Task: estimate the r2SCAN result for Cr5B [Cmcm].
Answer: total magnetic moment per atom 0.00 μ_B/atom